{"compound": "rhombohedral Fe3Cu4", "space_group": "R3", "method": "r²SCAN", "net magnetic moment μ [Bohr magnetons per atom]": 1.17}
{"compound": "rhombohedral Al7PAs2Sb4", "space_group": "R3m", "system": "at p = 4 GPa", "method": "PBEsol", "reciprocal of the direction-averaged inverse hole effective mass [mₑ]": 0.276}
{"compound": "C7H3ClN2O2", "space_group": "P-1", "system": "at 3 GPa", "method": "r2SCAN+D3(BJ)-ATM", "remark": "doubtful", "reciprocal of the direction-averaged inverse hole effective mass [mₑ]": 2.791}
{"compound": "trigonal ZrMo2S8", "space_group": "P-3m1", "method": "rev-vdW-DF2", "enthalpy of formation [eV per atom]": -0.60}